First-principles data

| crystal | symmetry | theory | result |
|---|---|---|---|
| HfCo2SiB | I4mm | DFT (r2SCAN) | mean Bader basin volume (Hf) 12.3 Å³; mean Bader basin volume (Co) 11.6 Å³; mean Bader basin volume (Si) 12.3 Å³; mean Bader basin volume (B) 9.8 Å³ |
| Ti2Mo4Si5 | Ibam | DFT (r2SCAN) | mean Bader basin volume (Ti) 10.5 Å³; mean Bader basin volume (Mo) 15.3 Å³; mean Bader basin volume (Si) 15.4 Å³ |
| CsRbRuO4 | P21/m | DFT (r2SCAN) | mean Bader basin volume (Cs) 34.9 Å³; mean Bader basin volume (Rb) 25.5 Å³; mean Bader basin volume (Ru) 12.9 Å³; mean Bader basin volume (O) 18.5 Å³ |
| Ca3Pt5Zn6 | Pmmn | DFT (r2SCAN) | mean Bader basin volume (Ca) 12.9 Å³; mean Bader basin volume (Pt) 25.3 Å³; mean Bader basin volume (Zn) 14.2 Å³ |
| Ni5AlSe8 | F-43m | DFT (r2SCAN) | mean Bader basin volume (Al) 6.5 Å³; mean Bader basin volume (Ni) 11.5 Å³; mean Bader basin volume (Se) 24.9 Å³ |
| Ni3Cu2Ga2 | C2/m | DFT (r2SCAN) | mean Bader basin volume (Ni) 11.4 Å³; mean Bader basin volume (Cu) 11.8 Å³; mean Bader basin volume (Ga) 12.0 Å³ |
| Ba4CaZr5O15 | I-42m | DFT (r2SCAN) | mean Bader basin volume (Ba) 22.2 Å³; mean Bader basin volume (Ca) 13.5 Å³; mean Bader basin volume (Zr) 9.9 Å³; mean Bader basin volume (O) 14.1 Å³ |
| CaAl2TeO6 | C2/c | DFT (r2SCAN) | mean Bader basin volume (Ca) 11.7 Å³; mean Bader basin volume (Al) 3.6 Å³; mean Bader basin volume (Te) 16.5 Å³; mean Bader basin volume (O) 16.1 Å³ |
| ScZrZn4 | F-43m | DFT (r2SCAN) | mean Bader basin volume (Sc) 12.3 Å³; mean Bader basin volume (Zr) 17.9 Å³; mean Bader basin volume (Zn) 17.4 Å³ |
| Sm4Co3Ga16 | P4/mmm | DFT (r2SCAN) | mean Bader basin volume (Sm) 17.9 Å³; mean Bader basin volume (Co) 14.5 Å³; mean Bader basin volume (Ga) 18.1 Å³ |
| CsTlSiTe3 | C2/m | r2SCAN+rVV10 | mean Bader basin volume (Cs) 39.2 Å³; mean Bader basin volume (Tl) 34.7 Å³; mean Bader basin volume (Si) 16.0 Å³; mean Bader basin volume (Te) 46.9 Å³ |
| Ca2GaSi2 | C2/m | DFT (r2SCAN) | mean Bader basin volume (Ca) 14.7 Å³; mean Bader basin volume (Ga) 24.5 Å³; mean Bader basin volume (Si) 29.0 Å³ |
| Y2Pd5Pt | Pbam | DFT (r2SCAN) | mean Bader basin volume (Y) 13.0 Å³; mean Bader basin volume (Pd) 18.1 Å³; mean Bader basin volume (Pt) 20.7 Å³ |
| Sr2GaUO6 | P21/c | r2SCAN+U | mean Bader basin volume (Sr) 16.3 Å³; mean Bader basin volume (Ga) 7.1 Å³; mean Bader basin volume (U) 14.7 Å³; mean Bader basin volume (O) 13.5 Å³ |
| CrRh2 | P63/mmc | DFT (r2SCAN) | mean Bader basin volume (Cr) 10.3 Å³; mean Bader basin volume (Rh) 15.1 Å³ |
| Tl2InNpBr8 | P2/m | r2SCAN+U | mean Bader basin volume (Tl) 33.6 Å³; mean Bader basin volume (In) 15.8 Å³; mean Bader basin volume (Np) 22.7 Å³; mean Bader basin volume (Br) 41.1 Å³ |
| CaV2Al20 | Fd-3m | DFT (r2SCAN) | mean Bader basin volume (Ca) 13.0 Å³; mean Bader basin volume (V) 15.0 Å³; mean Bader basin volume (Al) 16.6 Å³ |
| La8CoRhIr2 | P2/m | DFT (r2SCAN) | mean Bader basin volume (La) 31.1 Å³; mean Bader basin volume (Co) 30.4 Å³; mean Bader basin volume (Rh) 37.5 Å³; mean Bader basin volume (Ir) 38.6 Å³ |
| Rb2GeS3 | C2/m | r2SCAN+rVV10 | mean Bader basin volume (Rb) 28.8 Å³; mean Bader basin volume (Ge) 13.3 Å³; mean Bader basin volume (S) 36.2 Å³ |
| Zn2In2Ga15 | R-3m | DFT (r2SCAN) | mean Bader basin volume (Zn) 17.9 Å³; mean Bader basin volume (In) 24.0 Å³; mean Bader basin volume (Ga) 19.3 Å³ |
| FeCo3Sb12 | R-3 | DFT (r2SCAN) | mean Bader basin volume (Fe) 13.5 Å³; mean Bader basin volume (Co) 13.7 Å³; mean Bader basin volume (Sb) 26.6 Å³ |
| Rb2USb3O12 | R-3m | DFT (r2SCAN) | mean Bader basin volume (Rb) 29.5 Å³; mean Bader basin volume (U) 14.0 Å³; mean Bader basin volume (Sb) 8.8 Å³; mean Bader basin volume (O) 15.7 Å³ |
| C18H21O6P | P1 | r2SCAN+rVV10 | mean Bader basin volume (C) 9.8 Å³; mean Bader basin volume (H) 6.5 Å³; mean Bader basin volume (P) 3.6 Å³; mean Bader basin volume (O) 15.7 Å³ |
| Cs2MgZnP2 | Ibam | r2SCAN+rVV10 | mean Bader basin volume (Cs) 35.9 Å³; mean Bader basin volume (Mg) 6.5 Å³; mean Bader basin volume (Zn) 14.7 Å³; mean Bader basin volume (P) 34.7 Å³ |
| Pd8Al2Sb | Imm2 | DFT (r2SCAN) | mean Bader basin volume (Pd) 17.7 Å³; mean Bader basin volume (Al) 6.6 Å³; mean Bader basin volume (Sb) 16.5 Å³ |
| KNaAg2Se2 | P-3m1 | r2SCAN+rVV10 | mean Bader basin volume (K) 20.6 Å³; mean Bader basin volume (Na) 9.0 Å³; mean Bader basin volume (Ag) 23.8 Å³; mean Bader basin volume (Se) 32.6 Å³ |
| MgTiO(BO3) | P21/c | r2SCAN+U | mean Bader basin volume (Mg) 4.7 Å³; mean Bader basin volume (Ti) 8.3 Å³; mean Bader basin volume (B) 1.5 Å³; mean Bader basin volume (O) 13.7 Å³ |
| AgTe2S | Cm | r2SCAN+rVV10 | mean Bader basin volume (Ag) 19.9 Å³; mean Bader basin volume (Te) 29.8 Å³; mean Bader basin volume (S) 24.0 Å³ |
| YInGe2 | P4/mmm | DFT (r2SCAN) | mean Bader basin volume (Y) 15.6 Å³; mean Bader basin volume (In) 22.4 Å³; mean Bader basin volume (Ge) 23.8 Å³ |
| Ti2NbO6 | P-31m | r2SCAN+U | mean Bader basin volume (Ti) 7.2 Å³; mean Bader basin volume (Nb) 9.1 Å³; mean Bader basin volume (O) 12.1 Å³ |
| Ba2CaPd4In3 | P-4m2 | DFT (r2SCAN) | mean Bader basin volume (Ba) 28.0 Å³; mean Bader basin volume (Ca) 14.9 Å³; mean Bader basin volume (Pd) 27.8 Å³; mean Bader basin volume (In) 24.7 Å³ |
| Y3Ag2Au | P-3m1 | DFT (r2SCAN) | mean Bader basin volume (Y) 16.6 Å³; mean Bader basin volume (Ag) 28.9 Å³; mean Bader basin volume (Au) 33.4 Å³ |